First-principles data

## Ge(100)-(2×1), with one H on each dimer atom, reaction Ge-H* + Zr(NMe2)4 → Ge-NMe2* + ZrH(NMe2)3 (ligand's swap with surface hydrogen), 1.28 nm² cell
r²SCAN+rVV10 results
length of the new Ge-N bond in the product: 1.86 Å